Simulation summary

formula & space group & system & functional & computed E$_g$^dir [eV] \\
\hline
MgZn$_3$S$_3$Se & Cm & (010) surface plane, 7.8 Å thick film & PBE+D3 & 3.009 \\
Sc5InN6 & C2/m & - & TPSS & 0.570 \\